Relaxed structures from a DFT study of interstitial O near the interface of amorphous SiO2 on amorphous InGaZnO4

They can include metastable forms and reference structures, such as a clean host or a free molecule. Learned potentials proposed many of the starting structures, and made any amorphous part.

A periodic cell (Ga20In20O151Si35Zn20), relaxed in r2SCAN:
246
Lattice="11 0 0 0 11 0 0 0 26.3236" pbc="T T T"
O 4.768 10.311 0.044
Si 9.327 10.089 0.1
O 7.634 9.981 0.164
O 9.773 0.565 0.416
O 6.737 1.908 0.399
O 1.556 7.497 0.505
Zn 8.853 2.162 0.612
O 4.653 3.766 0.567
Zn 0.462 5.802 0.582
Ga 6.296 0.173 0.718
O 2.181 2.525 0.721
O 2.119 10.451 0.798
In 5.414 5.814 0.921
O 9.555 6.044 0.981
O 6.65 7.487 1.149
O 10.009 9.055 1.177
In 8.643 7.583 1.9
Ga 0.936 8.732 1.898
Zn 3.008 3.899 1.978
In 1.923 1.023 2.188
O 9.052 3.254 2.18
O 1.079 4.754 2.188
O 6.081 10.797 2.479
O 4.312 5.421 2.669
Zn 4.65 9.387 2.687
Ga 10.704 3.63 2.848
O 2.736 8.47 2.815
O 6.016 2.856 3.145
O 10.982 7.487 3.076
O 0.761 10.259 3.129
O 0.458 2.026 3.292
O 3.541 10.947 3.303
O 3.154 2.555 3.444
Zn 7.875 2.5 3.48
Zn 3.69 7.012 3.739
O 8.182 8.558 3.671
Ga 5.568 4.522 3.768
Zn 7.434 10.302 3.844
O 7.028 5.641 3.891
Zn 0.822 5.924 3.913
In 5.055 1.223 4.001
Ga 2.281 9.861 4.134
O 8.585 0.835 4.218
O 5.163 8.235 4.237
O 10.383 4.541 4.484
In 10.674 0.621 4.636
In 9.988 8.189 4.784
O 2.45 6.153 4.938
Zn 6.858 7.418 4.862
Ga 2.587 2.23 5.182
O 6.193 10.906 5.259
O 1.787 0.574 5.382
O 4.788 4.588 5.436
In 8.415 4.936 5.351
O 7.324 3.139 5.545
O 2.698 9.031 5.683
O 8.63 6.943 5.82
O 10.556 9.866 5.752
O 4.292 1.914 5.921
Zn 5.064 9.352 5.949
O 0.249 7.005 6.077
In 7.964 1.218 6.341
O 10.159 1.867 6.29
O 1.88 3.59 6.257
Zn 10.892 3.665 6.297
Ga 3.183 4.982 6.281
Ga 1.962 7.537 6.49
Ga 5.654 3.487 6.703
O 6.222 7.952 6.9
In 2.046 10.502 7.244
O 9.472 4.763 7.264
O 3.202 6.449 7.41
Ga 10.031 6.623 7.463
O 8.137 10.507 7.524
O 6.174 1.833 7.589
O 6.582 4.889 7.635
Zn 10.034 9.848 7.634
O 4.271 10.158 7.567
Ga 4.538 0.978 7.698
O 4.016 3.936 7.91
Ga 7.517 8.791 7.924
Zn 5.343 6.591 8.086
O 1.607 8.613 8.123
O 2.773 1.302 8.211
O 9.244 8.126 8.2
Zn 10.436 1.673 8.324
O 8.55 2.204 8.399
O 0.361 10.987 8.425
Ga 2.436 3.068 8.515
Ga 7.992 4.007 8.537
O 0.397 6.138 8.723
O 0.596 3.264 8.815
Ga 6.919 1.43 9.345
In 2.245 7.042 9.402
O 4.371 7.629 9.494
O 6.886 9.028 9.647
O 5.093 0.715 9.659
Ga 10.762 4.715 9.669
Zn 4.953 4.095 9.848
In 4.825 9.606 9.758
O 6.738 3.232 9.937
O 8.906 4.946 9.875
Zn 0.974 9.766 10.025
O 3.238 3.103 10.288
O 5.994 5.751 10.472
O 3.215 5.703 10.678
O 2.911 10.186 10.739
O 7.671 0.621 10.814
O 10.362 10.478 10.819
In 8.442 9.637 10.932
In 3.259 1.183 11.02
O 1.411 8.119 11.111
Ga 7.665 5.481 11.164
O 9.426 7.635 11.163
Ga 4.652 6.711 11.313
O 0.452 4.995 11.355
O 9.703 2.536 11.457
Zn 2.278 4.255 11.544
Ga 10.616 0.977 11.851
O 1.317 1.704 11.945
In 7.665 2.451 11.89
O 8.334 7.017 11.942
O 4.767 8.475 12.045
O 5.597 2.384 12.317
In 0.22 6.944 12.376
Zn 10.418 3.901 12.629
O 7.556 4.428 12.648
In 2.719 8.995 12.725
O 7.612 9.457 12.877
O 3.55 1.008 13.136
O 4.534 5.698 13.104
O 9.931 0.07 13.401
O 2.179 6.897 13.428
O 2.41 4.183 13.488
Ga 5.764 9.159 13.528
Si 5.061 1.457 13.566
O 5.925 0.083 13.679
O 10.18 5.567 13.653
Zn 8.494 7.907 13.73
O 10.375 8.393 13.71
O 1.353 10.165 13.76
Zn 7.916 0.123 13.862
In 5.88 4.178 13.922
Si 3.084 5.632 13.92
In 1.872 2.073 13.995
O 8.173 2.026 14.082
O 10.809 2.699 14.124
Si 10.82 9.895 14.136
O 6.603 7.78 14.514
O 4.067 9.2 14.511
O 5.076 2.481 14.793
Si 9.439 2.537 14.988
Si 9.728 5.457 15.202
O 9.055 4.025 15.523
O 6.32 5.272 15.545
O 3.387 5.648 15.513
O 8.616 6.636 15.48
Si 6.956 6.701 15.684
O 10.345 10.034 15.703
O 2.081 2.018 15.974
O 0.017 5.672 16.135
Si 4.042 9.678 16.075
O 9.732 1.56 16.242
O 5.364 10.588 16.278
O 7.886 10.777 16.447
O 2.733 10.51 16.503
Si 9.496 0.016 16.659
Si 3.556 5.104 17.033
Si 2.453 0.996 17.133
O 4.385 3.74 17.066
O 6.627 7.329 17.131
O 4.216 8.446 17.096
Si 6.496 0.18 17.238
O 6.3 1.778 17.397
O 2.057 4.905 17.641
Si 0.557 5.503 17.636
Si 4.948 2.521 17.937
Si 5.217 7.481 17.915
O 3.772 1.413 18.003
O 4.385 6.106 18.011
O 1.251 0.917 18.213
O 9.899 10.76 18.192
O 0.574 6.998 18.271
O 10.551 4.563 18.497
O 6.462 10.514 18.716
Si 10.904 0.711 19.049
O 10.065 2.075 19.288
O 5.349 3.084 19.412
O 5.686 8.077 19.357
O 2.601 8.128 19.598
Si 1.16 7.391 19.711
Si 10.324 3.586 19.764
Si 5.853 9.61 19.904
O 4.333 9.991 20.344
O 3.115 3.994 20.427
O 0.26 0.04 20.465
O 0.163 8.402 20.487
O 1.359 6.039 20.563
O 0.644 3.532 20.683
Si 4.698 3.848 20.661
O 9.099 4.118 20.706
O 5.248 5.365 20.853
Si 3.327 8.842 20.868
Si 1.776 4.58 21.086
O 6.725 9.78 21.246
Si 0.599 9.728 21.327
O 4.045 7.671 21.749
O 2.17 9.59 21.712
O 4.964 3.014 22.02
Si 5.012 6.413 22.062
Si 8.82 3.962 22.292
O 6.484 6.956 22.405
O 7.542 3.023 22.545
O 1.93 4.72 22.683
O 10.819 9.815 22.717
O 8.897 8.034 22.847
Si 6.745 10.362 22.777
O 6.064 0.828 22.872
Si 6.103 2.427 22.997
O 10.162 3.423 23.011
O 8.534 5.404 23.043
O 8.324 10.601 23.106
Si 7.846 6.882 23.227
O 4.382 5.57 23.326
Si 9.429 9.471 23.414
O 6.077 9.356 23.828
Si 2.929 5.07 23.888
O 5.768 2.887 24.518
Si 10.581 3.44 24.582
O 2.368 6.36 24.709
O 0.753 2.356 24.819
O 2.981 3.71 24.783
O 7.566 6.93 24.834
O 9.704 9.415 24.996
O 3.01 0.936 25.116
O 2.846 9.097 25.066
O 10.918 4.934 25.17
O 9.148 3.173 25.335
Si 2.264 2.381 25.426
In 8.713 5.272 25.625
In 6.185 8.466 25.639
Si 2.759 7.586 25.698
Si 3.167 10.487 25.885
Si 5.954 3.222 26.089
O 4.311 7.288 26.181
O 6.886 4.561 26.305

A periodic cell (Ga20In20O151Si35Zn20), relaxed in r2SCAN:
246
Lattice="11 0 0 0 11 0 0 0 26.3236" pbc="T T T"
O 6.878 4.535 0.005
O 4.767 10.278 0.038
Si 9.326 10.059 0.12
O 7.633 9.95 0.179
O 6.725 1.87 0.399
O 9.773 0.531 0.46
O 1.548 7.458 0.516
Zn 8.841 2.126 0.601
O 4.646 3.735 0.578
Zn 0.446 5.766 0.597
Ga 6.285 0.135 0.737
O 2.173 2.477 0.732
O 2.129 10.412 0.812
In 5.394 5.786 0.938
O 9.539 6.004 0.997
O 6.63 7.46 1.156
O 9.999 9.009 1.188
In 8.618 7.551 1.898
Ga 0.932 8.68 1.918
Zn 2.991 3.851 1.983
In 1.904 0.972 2.204
O 9.027 3.212 2.182
O 1.054 4.692 2.189
O 6.05 10.744 2.494
O 4.274 5.386 2.676
Zn 4.61 9.338 2.714
Ga 10.682 3.565 2.853
O 2.709 8.416 2.853
O 5.985 2.795 3.124
O 10.979 7.415 3.078
O 0.744 10.212 3.128
O 0.43 1.966 3.307
O 3.51 10.895 3.341
Zn 7.837 2.403 3.435
O 3.124 2.509 3.457
O 8.173 8.498 3.693
Ga 5.532 4.46 3.753
Zn 3.654 6.958 3.799
O 6.985 5.596 3.878
Zn 0.81 5.842 3.903
Zn 7.4 10.236 3.864
In 5.022 1.18 4.019
O 8.552 0.772 4.205
Ga 2.237 9.816 4.173
O 5.133 8.189 4.261
O 10.369 4.474 4.494
In 10.633 0.561 4.646
In 9.995 8.096 4.783
Zn 6.838 7.375 4.865
O 2.384 6.091 4.978
Ga 2.55 2.194 5.196
In 8.379 4.84 5.28
O 6.17 10.871 5.28
O 1.746 0.538 5.408
O 4.736 4.494 5.398
O 7.247 3.075 5.541
O 2.664 8.984 5.721
O 10.616 9.77 5.713
O 8.624 6.852 5.812
O 4.248 1.851 5.936
Zn 5.02 9.316 5.973
O 0.216 6.967 6.183
In 7.886 1.178 6.346
O 10.073 1.802 6.292
O 1.848 3.533 6.303
Ga 3.19 4.97 6.329
Zn 10.848 3.591 6.35
Ga 1.969 7.45 6.553
Ga 5.618 3.463 6.705
O 6.28 7.993 6.865
O 9.339 4.654 7.208
O 3.516 6.563 7.243
In 2.061 10.451 7.262
Ga 9.876 6.5 7.412
O 8.259 10.447 7.424
O 6.133 1.817 7.635
O 6.524 4.899 7.619
Zn 10.095 9.666 7.576
O 4.261 10.159 7.608
Ga 4.492 0.989 7.714
O 3.97 3.919 7.874
Ga 7.536 8.82 7.91
Zn 5.407 6.616 8.012
O 1.641 8.513 8.182
O 2.738 1.292 8.27
Zn 10.315 1.5 8.283
O 1.46 5.549 8.344
O 9.205 8.019 8.268
Ga 2.312 3.109 8.444
O 0.346 10.867 8.399
O 8.476 2.19 8.485
Ga 7.919 4.034 8.553
O 0.465 3.039 8.81
O 0.095 5.846 8.83
In 2.501 7.025 9.438
Ga 6.853 1.49 9.46
O 4.497 7.672 9.5
O 6.911 9.22 9.605
O 5.078 0.737 9.742
Zn 4.864 4.192 9.809
In 4.82 9.647 9.809
O 6.619 3.325 9.911
Ga 10.634 4.268 9.909
O 8.882 4.907 9.911
Zn 0.963 9.662 9.975
O 3.126 3.121 10.218
O 6.329 6.101 10.517
O 3.59 5.617 10.642
O 2.86 10.159 10.742
O 10.353 10.447 10.781
In 3.139 1.19 10.895
In 8.439 9.675 10.904
O 7.763 0.803 10.956
O 1.427 8.024 11.047
Ga 7.972 5.913 11.231
O 9.878 2.742 11.33
O 0.568 4.998 11.345
Ga 4.886 6.77 11.383
Zn 2.422 4.341 11.531
O 9.028 7.365 11.646
Ga 10.601 1.026 11.734
In 7.796 2.829 11.775
O 1.298 1.686 11.935
O 4.795 8.564 12.046
In 0.167 6.96 12.31
O 5.776 2.606 12.36
O 7.693 4.742 12.648
In 2.72 8.996 12.73
Zn 10.729 3.932 12.752
O 7.601 9.516 12.8
O 3.644 1.184 12.981
O 4.6 5.782 13.14
O 9.95 0.166 13.3
O 2.212 6.932 13.386
Zn 7.918 0.327 13.496
Si 5.137 1.608 13.502
O 2.451 4.232 13.468
Ga 5.785 9.267 13.535
O 5.951 0.196 13.624
Zn 8.553 7.96 13.555
O 10.446 8.501 13.617
O 10.288 5.606 13.679
O 1.395 10.285 13.725
O 8.253 2.185 13.943
In 5.996 4.274 13.915
Si 3.127 5.681 13.914
In 1.947 2.023 13.968
Si 10.845 10.004 14.067
O 10.889 2.698 14.177
O 6.675 7.824 14.4
O 4.091 9.274 14.504
O 5.094 2.58 14.768
Si 9.463 2.602 14.964
Si 9.774 5.527 15.209
O 8.677 6.728 15.424
O 9.098 4.091 15.506
O 3.4 5.701 15.51
O 6.385 5.364 15.552
Si 7.017 6.802 15.63
O 10.342 10.131 15.617
O 2.136 2.067 15.947
Si 4.058 9.739 16.077
O 9.655 1.61 16.218
O 0.045 5.72 16.168
O 5.387 10.634 16.274
O 2.744 10.566 16.496
O 7.896 10.764 16.533
Si 9.49 0.054 16.631
Si 3.595 5.155 17.026
O 6.648 7.475 17.049
Si 2.489 1.059 17.125
O 4.421 3.789 17.063
O 4.207 8.501 17.094
Si 6.508 0.218 17.259
O 6.334 1.824 17.383
O 2.104 4.962 17.657
Si 0.588 5.52 17.662
Si 4.987 2.568 17.928
Si 5.252 7.549 17.876
O 3.811 1.458 17.992
O 4.455 6.156 17.976
O 9.99 10.774 18.133
O 1.29 1.019 18.209
O 0.566 7.003 18.32
O 10.598 4.543 18.501
O 6.412 10.593 18.754
Si 10.95 0.726 19.029
O 10.071 2.062 19.3
O 5.718 8.118 19.329
O 5.38 3.117 19.41
O 2.599 8.113 19.643
Si 10.345 3.572 19.77
Si 1.156 7.382 19.759
Si 5.846 9.638 19.919
O 0.32 0.024 20.427
O 3.13 4 20.42
O 4.325 9.982 20.382
O 0.16 8.39 20.537
O 1.35 6.023 20.601
O 0.663 3.505 20.693
Si 4.712 3.856 20.663
O 9.121 4.116 20.707
O 5.257 5.372 20.873
Si 3.326 8.832 20.909
Si 1.789 4.559 21.098
Si 0.606 9.735 21.341
O 6.726 9.783 21.261
O 4.055 7.664 21.784
O 2.167 9.575 21.757
O 4.969 3.011 22.019
Si 5.021 6.405 22.093
Si 8.829 3.957 22.291
O 6.493 6.951 22.433
O 7.543 3.023 22.541
O 1.95 4.678 22.694
O 10.796 9.868 22.71
Si 6.733 10.357 22.795
O 6.057 0.826 22.882
O 8.908 8.037 22.863
Si 6.106 2.425 22.999
O 10.164 3.406 23.014
O 8.549 5.399 23.045
O 8.306 10.598 23.144
Si 7.863 6.877 23.241
O 4.391 5.552 23.351
Si 9.428 9.48 23.429
O 6.059 9.347 23.838
Si 2.938 5.037 23.904
O 5.774 2.885 24.521
Si 10.576 3.415 24.586
O 2.361 6.324 24.72
O 0.747 2.331 24.827
O 2.981 3.677 24.801
O 7.582 6.917 24.848
O 9.721 9.415 25.008
O 2.999 0.901 25.119
O 2.834 9.062 25.072
O 10.906 4.906 25.182
O 9.139 3.141 25.332
Si 2.257 2.346 25.436
In 8.703 5.241 25.634
In 6.173 8.442 25.643
Si 2.749 7.552 25.706
Si 3.163 10.453 25.889
Si 5.949 3.196 26.099
O 4.301 7.259 26.188

A periodic cell (Ga20In20O151Si35Zn20), relaxed in r2SCAN:
246
Lattice="11 0 0 0 11 0 0 0 26.3236" pbc="T T T"
Si 9.321 10.059 0.123
O 4.764 10.284 0.097
O 7.629 9.957 0.171
O 6.738 1.882 0.401
O 9.766 0.528 0.476
O 1.541 7.471 0.52
Zn 8.856 2.137 0.629
O 4.659 3.737 0.57
Zn 0.461 5.763 0.613
Ga 6.304 0.151 0.743
O 2.173 2.519 0.734
O 2.108 10.448 0.799
In 5.424 5.785 0.916
O 9.553 5.998 1.015
O 6.671 7.451 1.174
O 9.983 9.008 1.199
Ga 0.9 8.691 1.923
Zn 3.023 3.875 1.991
In 8.653 7.531 1.968
In 1.903 1.008 2.19
O 9.058 3.205 2.214
O 1.076 4.73 2.233
O 6.107 10.778 2.508
O 4.356 5.386 2.679
Zn 4.637 9.374 2.665
O 2.679 8.439 2.83
Ga 10.693 3.613 2.897
O 10.929 7.451 3.114
O 0.746 10.259 3.102
O 6.049 2.843 3.175
O 3.534 10.915 3.286
O 0.478 2.023 3.363
O 3.178 2.528 3.444
Zn 7.898 2.443 3.521
Zn 3.682 6.981 3.697
Ga 5.604 4.508 3.799
O 8.172 8.477 3.78
Zn 7.398 10.234 3.933
In 5.057 1.193 3.986
O 7.061 5.641 4.015
Zn 0.81 5.896 3.96
Ga 2.254 9.845 4.135
O 5.154 8.198 4.183
O 8.576 0.765 4.258
O 10.338 4.513 4.536
In 10.667 0.555 4.635
O 2.489 6.101 4.918
Zn 6.811 7.402 4.939
In 9.972 8.123 4.867
Ga 2.599 2.206 5.174
O 6.106 10.84 5.285
O 1.817 0.544 5.359
O 4.824 4.556 5.459
In 8.37 4.926 5.507
O 7.318 3.078 5.598
O 2.779 8.991 5.661
O 10.877 9.74 5.699
O 4.317 1.909 5.914
Zn 4.907 9.301 5.904
O 0.313 6.911 6.057
O 8.695 6.942 6.095
O 10.151 1.76 6.324
O 1.895 3.551 6.283
Zn 10.893 3.554 6.283
Ga 3.22 4.957 6.284
In 7.963 1.198 6.403
Ga 2.016 7.495 6.468
Ga 5.656 3.422 6.729
O 6.14 7.934 6.89
O 8.37 10.22 6.968
In 2.02 10.45 7.213
O 9.514 4.629 7.304
O 3.189 6.395 7.414
Ga 10.182 6.434 7.467
Zn 10.162 9.752 7.51
O 6.664 4.837 7.616
O 4.226 10.161 7.589
Ga 4.484 0.982 7.672
O 6.168 1.718 7.668
Ga 7.28 9.042 7.79
O 4.036 3.848 7.897
O 2.71 1.268 8.123
O 1.629 8.543 8.099
Zn 5.674 6.557 8.329
Zn 10.39 1.57 8.367
Ga 2.369 3.025 8.421
O 0.358 10.911 8.438
O 8.498 2.065 8.492
O 9.849 8.038 8.495
Ga 7.975 3.903 8.619
O 0.555 5.902 8.686
O 0.542 3.122 8.787
O 8.466 8.105 8.984
O 6.708 9.934 9.318
In 2.334 6.934 9.364
Ga 6.734 1.31 9.541
O 4.4 7.678 9.477
Ga 10.799 4.557 9.697
O 4.874 0.826 9.78
Zn 4.814 4.01 9.832
In 4.616 9.685 9.753
O 6.618 3.249 9.902
O 8.958 4.88 9.886
Zn 0.877 9.618 9.98
O 3.057 3.066 10.226
O 6.347 6.251 10.363
O 3.561 5.555 10.541
In 8.345 9.571 10.732
O 2.749 10.155 10.763
O 10.254 10.396 10.756
In 3.068 1.172 11.015
O 1.377 7.976 11.032
O 7.684 0.761 11.059
Ga 7.97 5.902 11.147
O 0.548 4.987 11.33
Ga 4.81 6.765 11.289
O 9.782 2.612 11.364
Zn 2.393 4.331 11.527
O 9.03 7.3 11.651
Ga 10.52 0.946 11.757
In 7.741 2.808 11.786
O 1.22 1.634 11.979
O 4.714 8.533 12.013
O 5.683 2.587 12.339
In 0.129 6.919 12.341
O 7.562 4.76 12.545
Zn 10.618 3.851 12.639
O 7.48 9.417 12.604
In 2.659 8.954 12.726
O 3.583 1.172 13.074
O 4.555 5.775 13.063
O 9.872 0.079 13.317
Zn 7.858 0.282 13.251
O 2.164 6.901 13.384
Si 5.106 1.586 13.521
O 2.448 4.205 13.452
Zn 8.487 7.958 13.491
Ga 5.726 9.241 13.487
O 5.915 0.163 13.579
O 10.238 5.513 13.649
O 10.378 8.433 13.656
O 1.327 10.212 13.723
O 8.184 2.137 13.909
In 5.943 4.268 13.893
Si 3.105 5.663 13.888
In 1.861 2.044 14.001
Si 10.784 9.938 14.092
O 10.819 2.686 14.159
O 6.677 7.88 14.417
O 4.053 9.256 14.487
O 5.131 2.559 14.785
Si 9.387 2.557 14.934
Si 9.722 5.465 15.181
O 8.644 6.68 15.405
O 9.01 4.046 15.482
O 6.311 5.4 15.5
O 3.402 5.679 15.477
Si 6.998 6.81 15.616
O 10.319 10.087 15.647
O 2.107 2.081 15.971
O 10.995 5.656 16.145
Si 4.035 9.736 16.058
O 9.601 1.572 16.192
O 5.357 10.641 16.253
O 2.723 10.568 16.479
Si 9.451 0.024 16.635
O 7.864 10.714 16.566
Si 3.583 5.144 17.003
Si 2.469 1.052 17.129
O 4.412 3.781 17.053
O 6.636 7.457 17.05
O 4.196 8.501 17.078
Si 6.478 0.202 17.256
O 6.32 1.81 17.383
O 2.086 4.952 17.618
Si 0.563 5.496 17.635
Si 4.974 2.558 17.92
Si 5.233 7.543 17.864
O 3.794 1.453 17.99
O 4.428 6.153 17.956
O 9.965 10.771 18.14
O 1.277 0.998 18.218
O 0.545 6.985 18.285
O 10.595 4.526 18.506
O 6.359 10.586 18.754
Si 10.931 0.715 19.031
O 10.063 2.055 19.312
O 5.687 8.107 19.324
O 5.363 3.112 19.403
O 2.573 8.097 19.623
Si 1.126 7.37 19.728
Si 10.346 3.563 19.779
Si 5.81 9.626 19.919
O 0.303 0.013 20.43
O 3.127 4.019 20.429
O 4.29 9.967 20.383
O 0.129 8.381 20.505
O 1.317 6.016 20.581
O 0.663 3.496 20.704
Si 4.71 3.855 20.659
O 9.124 4.114 20.719
O 5.273 5.364 20.869
Si 3.298 8.806 20.896
Si 1.778 4.568 21.098
Si 0.581 9.712 21.328
O 6.69 9.767 21.264
O 4.038 7.642 21.765
O 2.138 9.536 21.753
O 4.971 3.007 22.012
Si 5.021 6.4 22.082
Si 8.828 3.947 22.3
O 6.487 6.956 22.433
O 7.549 3.003 22.544
O 1.942 4.712 22.695
O 10.778 9.848 22.701
Si 6.711 10.343 22.797
O 6.045 0.817 22.881
O 8.905 8.02 22.875
Si 6.104 2.416 22.993
O 10.165 3.407 23.029
O 8.534 5.386 23.059
O 8.287 10.576 23.143
Si 7.852 6.866 23.245
O 4.397 5.551 23.346
Si 9.416 9.469 23.431
Si 2.94 5.054 23.901
O 6.036 9.347 23.856
O 5.776 2.879 24.516
Si 10.588 3.417 24.598
O 2.382 6.341 24.731
O 0.762 2.332 24.83
O 2.987 3.693 24.794
O 7.572 6.911 24.854
O 9.719 9.418 25.011
O 3.032 0.925 25.136
O 2.853 9.077 25.09
O 10.924 4.91 25.192
Si 2.272 2.365 25.438
O 9.158 3.147 25.357
In 8.722 5.253 25.641
Si 2.756 7.568 25.723
In 6.194 8.444 25.661
Si 3.171 10.472 25.905
Si 5.96 3.196 26.089
O 4.309 7.276 26.223
O 6.894 4.532 26.314

A periodic cell (Ga20In20O151Si35Zn20, charge +1, net moment 1 μB), relaxed in r2SCAN:
246
Lattice="11 0 0 0 11 0 0 0 26.3236" pbc="T T T"
Si 9.335 10.108 0.097
O 4.756 10.312 0.078
O 7.641 9.994 0.176
O 9.785 0.581 0.423
O 6.739 1.918 0.418
O 1.574 7.505 0.504
Zn 8.854 2.172 0.592
O 4.657 3.776 0.58
Zn 0.47 5.824 0.554
Ga 6.296 0.179 0.72
O 2.175 2.526 0.724
O 2.099 10.439 0.805
In 5.422 5.829 0.916
O 9.566 6.057 0.985
O 6.658 7.503 1.149
O 10.025 9.075 1.172
In 8.652 7.61 1.885
Ga 0.951 8.771 1.87
Zn 3.024 3.909 1.954
In 1.915 1.033 2.186
O 9.073 3.266 2.167
O 1.099 4.774 2.167
O 6.078 10.827 2.49
O 4.317 5.452 2.669
Zn 4.641 9.419 2.666
Ga 10.726 3.651 2.82
O 2.745 8.498 2.82
O 0.003 7.523 3.07
O 0.761 10.287 3.139
O 6.035 2.889 3.17
O 0.483 2.062 3.319
O 3.533 10.977 3.31
Zn 7.889 2.506 3.447
O 3.178 2.589 3.446
Zn 3.705 7.041 3.735
O 8.194 8.588 3.666
Ga 5.566 4.557 3.766
Zn 7.432 10.328 3.844
O 7.025 5.681 3.876
Zn 0.857 5.957 3.856
In 5.051 1.254 3.992
Ga 2.28 9.877 4.136
O 8.587 0.862 4.223
O 5.168 8.28 4.244
O 10.406 4.577 4.455
In 10.675 0.648 4.64
In 10.005 8.221 4.77
O 2.449 6.196 4.939
Zn 6.865 7.458 4.85
Ga 2.587 2.264 5.17
In 8.444 4.976 5.276
O 6.2 10.957 5.273
O 1.785 0.615 5.396
O 4.788 4.639 5.439
O 7.333 3.193 5.584
O 2.691 9.071 5.702
O 8.636 6.977 5.817
O 10.577 9.89 5.76
O 4.294 1.956 5.927
Zn 5.067 9.39 5.946
O 0.247 7.049 6.094
Zn 10.899 3.684 6.244
In 7.936 1.242 6.337
O 10.146 1.898 6.297
O 1.885 3.616 6.271
Ga 3.176 5.024 6.273
Ga 1.958 7.572 6.493
Ga 5.66 3.536 6.691
O 6.214 7.987 6.911
O 9.481 4.795 7.215
In 2.02 10.542 7.246
O 3.182 6.479 7.421
Ga 10.021 6.661 7.455
O 8.138 10.529 7.51
O 6.152 1.903 7.628
Zn 10.025 9.878 7.627
O 4.274 10.201 7.567
Ga 4.526 1.026 7.685
O 6.565 4.923 7.667
O 4.003 3.973 7.915
Ga 7.513 8.825 7.922
Zn 5.339 6.634 8.096
O 2.763 1.326 8.23
O 9.235 8.154 8.226
O 1.6 8.658 8.158
Zn 10.419 1.708 8.314
O 0.338 0.02 8.446
O 8.523 2.241 8.406
Ga 8.059 4.06 8.415
Ga 2.418 3.098 8.493
O 0.377 6.177 8.742
O 0.588 3.284 8.829
Ga 6.884 1.563 9.379
In 2.233 7.067 9.409
O 4.349 7.657 9.506
O 6.864 9.068 9.647
O 5.071 0.767 9.677
Ga 10.777 4.738 9.673
In 4.8 9.644 9.708
Zn 4.919 4.144 9.788
O 8.926 4.929 9.83
O 6.759 3.357 10.03
Zn 0.938 9.742 10.002
O 3.228 3.128 10.282
O 5.952 5.797 10.45
O 3.169 5.749 10.727
O 2.885 10.18 10.724
O 7.616 0.676 10.806
O 10.325 10.441 10.836
In 8.364 9.751 10.939
In 3.244 1.19 10.98
Ga 7.537 5.147 11.047
O 9.11 7.535 10.966
O 1.363 8.104 11.16
Ga 4.631 6.731 11.33
O 0.446 4.982 11.382
O 9.685 2.497 11.481
Zn 2.291 4.244 11.556
O 8.328 6.863 11.811
Ga 10.621 0.95 11.861
O 1.317 1.683 11.95
In 7.682 2.355 12.036
O 4.757 8.476 12.062
O 5.604 2.361 12.361
In 0.406 6.841 12.514
Zn 10.393 3.876 12.628
O 7.571 4.382 12.692
In 2.738 9.06 12.71
O 7.609 9.402 12.883
O 3.546 0.942 13.107
O 4.569 5.654 13.11
O 9.889 0.039 13.395
O 2.412 4.183 13.502
O 2.264 6.903 13.501
Ga 5.752 9.119 13.549
Si 5.043 1.405 13.578
O 10.331 8.355 13.556
O 5.939 0.047 13.686
O 10.157 5.552 13.659
Zn 8.468 7.835 13.703
O 1.314 10.122 13.759
Zn 7.9 0.039 14.029
In 1.889 2.057 13.999
In 5.869 4.117 13.963
Si 3.142 5.601 13.952
O 10.816 2.673 14.113
Si 10.776 9.84 14.087
O 8.175 1.973 14.159
O 6.601 7.703 14.485
O 4.068 9.184 14.523
O 5.017 2.423 14.81
Si 9.474 2.496 15.016
Si 9.737 5.425 15.227
O 3.449 5.608 15.535
O 8.623 6.608 15.479
O 9.092 3.983 15.555
O 6.36 5.208 15.568
Si 6.959 6.653 15.69
O 10.274 9.915 15.652
O 2.087 1.999 15.975
O 0.04 5.662 16.129
Si 4.045 9.653 16.093
O 9.809 1.482 16.227
O 5.377 10.555 16.283
O 7.89 10.771 16.404
O 2.736 10.493 16.498
Si 9.515 10.948 16.643
Si 2.46 0.977 17.138
O 4.402 3.71 17.093
Si 3.579 5.076 17.066
O 6.625 7.314 17.114
O 4.217 8.421 17.108
Si 6.504 0.158 17.242
O 6.309 1.753 17.404
O 2.07 4.891 17.642
Si 0.568 5.485 17.643
Si 5.227 7.461 17.928
O 3.78 1.383 18.009
Si 4.958 2.49 17.965
O 4.407 6.082 18.034
O 1.252 0.891 18.206
O 9.918 10.702 18.171
O 0.572 6.978 18.274
O 10.56 4.529 18.479
O 6.501 10.481 18.709
Si 10.903 0.679 19.039
O 10.061 2.044 19.261
O 5.357 3.048 19.439
O 5.717 8.057 19.359
O 2.601 8.102 19.594
Si 1.159 7.368 19.717
Si 10.328 3.553 19.752
Si 5.87 9.593 19.906
O 4.341 9.97 20.31
O 3.121 3.981 20.422
O 0.25 0.015 20.457
O 0.168 8.38 20.496
O 1.351 6.009 20.557
O 0.651 3.497 20.667
Si 4.702 3.834 20.675
O 9.105 4.091 20.69
O 5.258 5.35 20.856
Si 3.332 8.83 20.854
Si 1.776 4.552 21.084
Si 0.605 9.712 21.328
O 6.726 9.78 21.252
O 4.052 7.664 21.738
O 2.18 9.588 21.695
O 4.954 3.012 22.043
Si 5.017 6.405 22.06
Si 8.823 3.962 22.279
O 6.483 6.96 22.409
O 7.538 3.033 22.545
O 1.931 4.698 22.681
O 10.833 9.807 22.721
O 8.898 8.042 22.846
Si 6.755 10.37 22.781
O 6.072 0.833 22.878
Si 6.106 2.432 23.008
O 10.165 3.425 23
O 8.544 5.41 23.017
O 8.336 10.609 23.097
Si 7.853 6.881 23.217
O 4.38 5.567 23.323
Si 9.436 9.476 23.411
O 6.086 9.369 23.836
Si 2.93 5.062 23.884
O 5.776 2.889 24.532
Si 10.58 3.447 24.57
O 2.369 6.355 24.707
O 0.749 2.362 24.82
O 2.983 3.709 24.791
O 7.576 6.924 24.828
O 9.702 9.429 24.995
O 3.002 0.933 25.131
O 2.851 9.099 25.064
O 10.915 4.941 25.162
O 9.143 3.184 25.322
Si 2.258 2.381 25.426
In 8.718 5.28 25.629
In 6.201 8.467 25.633
Si 2.769 7.585 25.687
Si 3.16 10.483 25.893
Si 5.958 3.23 26.099
O 4.323 7.291 26.167
O 6.891 4.567 26.321
